{"compound": "LaY₃Lu₂N₆", "space_group": "C2", "method": "r²SCAN", "average volume per atom [Å³ per atom]": 14.9}
{"compound": "NbWMo2C2", "space_group": "P21", "method": "PBEsol", "average volume per atom [Å³ per atom]": 12.6}
{"compound": "CuAg₅ZnO₈", "space_group": "Immm", "method": "PBEsol", "average volume per atom [Å³ per atom]": 14.7}
{"compound": "Mg2Sc3Zr", "space_group": "P4/mmm", "method": "PBEsol", "average volume per atom [Å³ per atom]": 22.9}
{"compound": "FePd₄CoPt₃", "space_group": "Cm", "method": "MACE-MPA-0 (machine-learned potential)", "average volume per atom [Å³ per atom]": 14.8}
{"compound": "Y2ScIn3Se6", "space_group": "C2/m", "method": "PET-OMat-S (machine-learned potential)", "average volume per atom [Å³ per atom]": 27.9}
{"compound": "In4GaAsSb4", "space_group": "R3m", "method": "PET-OMAD-S (machine-learned potential)", "average volume per atom [Å³ per atom]": 32.1}
{"compound": "Ir2CoNiRh2Al8", "space_group": "Imm2", "method": "HSE12s", "average volume per atom [Å³ per atom]": 14.0}
{"compound": "RuAsTe", "space_group": "P2₁/c", "method": "PET-MAD-S 1.6 (machine-learned potential)", "average volume per atom [Å³ per atom]": 20.1}
{"compound": "TaMn2Co3", "space_group": "Cmmm", "method": "r²SCAN", "average volume per atom [Å³ per atom]": 12.7}
{"compound": "Ti3Nb3Ge4", "space_group": "Amm2", "method": "PBEsol", "average volume per atom [Å³ per atom]": 15.9}
{"compound": "Y₂GaAu", "space_group": "Amm2", "method": "PBEsol", "average volume per atom [Å³ per atom]": 23.0}